Calculated properties

WMoSe3Te (P-6m2, #187), point defect As_Se (site 2 of 3), on 1 of 18 sublattice sites; rVV10 (remark: doubtful); net magnetic moment of the simulation cell (spin only) 0.232 μB; highest spin magnetic moment among all atomic sites 0.037 μB
Mo3S5Se (P3m1), Bi substituting for Mo (site 2 of 3), 1 in 12; HSE06; net magnetic moment of the simulation cell (spin only) 1 μB; highest spin magnetic moment among all atomic sites 0.259 μB